First-principles data

## Hf$_3$Ta$_3$BC$_5$ (space group Cm), -0.8% biaxial strain in the (001) plane
DFT-PBEsol results
electronic DOS in a window of about ±0.4 eV centered on the Fermi energy: 0.268 states/eV per atom
strain energy: 2.805 meV/atom
direction-averaged in-plane stress σ$_{ip}$ (positive for tension): -4.947 GPa

## CaAgO2 (space group Cmme)
PBE+D4 results
electronic DOS in a window of about ±0.4 eV centered on the Fermi energy: 0.240 states/eV per atom